Nb<sub>2</sub>CoIr (space group P4/mmm)
functional: RPA@r2SCAN
energy of mixing from NbIr and NbCo in the P4/mmm structure: 3.958 meV/atom